Calculated properties

DFT (r2SCAN) predicts that an O atom (bonded to 2 In, 1 Ga and 1 Zn; to 2 In and 1 Ga without the defect; 3.46 Å from the defect) at an O vacancy (charge 0; the missing O was bonded to 1 In and 3 Zn; nearest metals In at 1.6 Å, Zn at 1.8 Å, Zn at 2.3 Å, Zn at 2.4 Å and Ga at 3.6 Å) in amorphous In-Ga-Zn-O (In:Ga:Zn = 1:1:2) (remark: such values missed their lab check; a learned potential made the glass) has an oxygen-17 quadrupolar coupling C_Q of 4.16 MHz and a η (EFG) of 0.64.
DFT (r2SCAN) gives an O atom (bonded to 1 In, 1 Ga and 1 Zn; 3.03 Å from the defect) at an O vacancy (charge 0; the missing O was bonded to 1 Ga and 2 Zn; nearest metals Zn at 1.4 Å, Zn at 1.6 Å, Ga at 1.6 Å, Zn at 3.5 Å and Ga at 3.6 Å) in InGaZnO4 (amorphous, low density, 5.24 g/cm³) (remark: such values missed their lab check; a learned potential made the glass) an oxygen-17 quadrupolar coupling C_Q of 5.13 MHz and a η (EFG) of 0.09.
LAK on r2SCAN geometries gives an O atom (bonded to 2 In and 1 Ga; 3.07 Å from the defect) at an O vacancy (charge +2; the missing O was bonded to 3 In and 1 Ga; nearest metals In at 2.0 Å, In at 2.4 Å, In at 2.7 Å, Ga at 2.9 Å and In at 3.2 Å) in amorphous In-Ga-Zn-O (In:Ga:Zn = 4:2:3) (remark: such values missed their lab check; a learned potential made the glass) an oxygen-17 quadrupolar coupling C_Q of 4.05 MHz.
LAK on r2SCAN geometries predicts that an O atom (of a hydroxyl; neighbours Ga at 1.89 Å (which has 4 O), In at 2.13 Å (5 O); H at 0.977 Å; 0.98 Å from the defect) at interstitial H (charge -1; as a hydroxyl; nearest metals Ga at 2.4 Å, In at 2.6 Å, In at 2.7 Å, Zn at 3.3 Å and In at 3.6 Å) in amorphous In-Ga-Zn-O (In:Ga:Zn = 3:1:2) (remark: such values missed their lab check; a learned potential made the glass; it may ionize in a larger cell; metals trap two of the electrons, and in HSE06 such forms are almost never as stable as charge +1) has an oxygen-17 quadrupolar coupling C_Q of 7.52 MHz and a η (EFG) of 0.78.
HSE06 on r2SCAN geometries gives an O atom (bonded to 2 In and 1 Ga at 1.84 to 2.16 Å) in amorphous In-Ga-Zn-O (In:Ga:Zn = 3:1:1) (quenched, defect-free, sample ID 4) (remark: such values missed their lab check; a learned potential made the glass) an oxygen-17 quadrupolar coupling C_Q of 5.00 MHz.
HSE06 on r2SCAN geometries predicts that an O atom (bonded to 3 In; 3.15 Å from the defect) at interstitial H (charge -1; as H on metal; nearest metals In at 1.8 Å, In at 2.0 Å, In at 2.9 Å, In at 3.0 Å and Ga at 3.0 Å) in amorphous In-Ga-Zn oxide (In:Ga:Zn = 4:1:1) (remark: such values missed their lab check; a learned potential made the glass; usually not the lowest form at this charge) has an oxygen-17 quadrupolar coupling C_Q of 5.19 MHz.
DFT (r2SCAN) predicts that an O atom (bonded to 1 In and 2 Ga at 1.82 to 2.16 Å) (the higher in coupling of 2 such) in amorphous indium gallium oxide with an atomic In:Ga ratio of 1:1 (quenched, defect-free, sample ID 1) (remark: such values missed their lab check; a learned potential made the glass) has an oxygen-17 quadrupolar coupling C_Q of 5.57 MHz and a η (EFG) of 0.36.
DFT (r2SCAN) gives an O atom (bonded to 2 In and 1 Ga at 1.99 to 2.11 Å) in amorphous In-Ga-Zn oxide (In:Ga:Zn = 2:1:2) (defect-free, quenched sample 4) (remark: such values missed their lab check; a learned potential made the glass) an oxygen-17 quadrupolar coupling C_Q of 5.91 MHz and a η (EFG) of 0.28.
r2SCAN with semicore states gives an O atom (bonded to 1 In and 2 Ga at 1.86 to 2.13 Å) in amorphous In-Ga-Zn-O (In:Ga:Zn = 2:1:1) (quenched, defect-free, sample ID 5) (remark: such values missed their lab check; a learned potential made the glass) an oxygen-17 quadrupolar coupling C_Q of 4.89 MHz.
LAK on r2SCAN geometries gives an O atom (bonded to 3 In at 2.08 to 2.18 Å) in amorphous In-Ga-Zn oxide (In:Ga:Zn = 2:3:1) (defect-free, quenched sample 1) (remark: such values missed their lab check; a learned potential made the glass) an oxygen-17 quadrupolar coupling C_Q of -4.10 MHz.
HSE06 on r2SCAN geometries predicts that an O atom (bonded to 1 Ga and 3 Zn; 2.65 Å from the defect) at interstitial H (charge -1; as H on metal; nearest metals Zn at 1.7 Å, Zn at 1.7 Å, Ga at 2.6 Å, Zn at 2.7 Å and Ga at 3.0 Å) in amorphous In-Ga-Zn-O (In:Ga:Zn = 1:3:6) (remark: such values missed their lab check; a learned potential made the glass; usually not the lowest form at this charge) has an oxygen-17 quadrupolar coupling C_Q of -3.40 MHz.
LAK on r2SCAN geometries gives an O atom (bonded to 4 In; 3.95 Å from the defect) at interstitial H (charge +1; as a hydroxyl; nearest metals Zn at 2.4 Å, In at 2.4 Å, Zn at 2.6 Å, Ga at 2.7 Å and Zn at 2.9 Å) in amorphous In-Ga-Zn-O (In:Ga:Zn = 2:2:1) (remark: such values missed their lab check; a learned potential made the glass) an oxygen-17 quadrupolar coupling C_Q of 1.60 MHz.
DFT (r2SCAN) predicts that an O atom (bonded to 3 Ga; 2.96 Å from the defect) at interstitial H (charge +1; as a hydroxyl; nearest metals Ga at 2.4 Å, Ga at 2.6 Å, Ga at 2.6 Å, Ga at 2.8 Å and Ga at 3.4 Å) in amorphous Ga-Zn oxide (Ga:Zn = 5:1) (remark: such values missed their lab check; a learned potential made the glass; includes a lasting rearrangement of the glass) has an oxygen-17 quadrupolar coupling C_Q of 4.62 MHz and a η (EFG) of 0.45.
DFT (r2SCAN) predicts that an O atom (bonded to 1 In and 3 Zn; 3.20 Å from the defect) at an O vacancy holding one H (charge -1; as H on metal; the missing O was bonded to 1 Ga and 3 Zn; nearest metals Ga at 1.6 Å, Zn at 1.6 Å, Ga at 2.0 Å, Ga at 3.2 Å and Ga at 3.3 Å) in amorphous In-Ga-Zn-O (In:Ga:Zn = 1:3:2) (remark: such values missed their lab check; a learned potential made the glass; it may ionize in a larger cell; metals trap two of the electrons, and in HSE06 such forms are almost never as stable as charge +1) has an oxygen-17 quadrupolar coupling C_Q of -1.85 MHz and a η (EFG) of 0.50.